Computed values

revPBE predicts that scandium mononitride (ScN) [Fm-3m, #225] (on the lattice of TiN) has a calculated band gap of 0.00 eV. Experimentally, unstrained ScN (Fm-3m) has a band gap of 0.9 eV. MACE-MPA-0 (machine-learned potential) gives Cd4SeTe3 [P3m1, #156] (-2% biaxial strain in the (0001) plane) (remark: without LO-TO splitting) a highest zone-center phonon frequency of 172 cm⁻¹.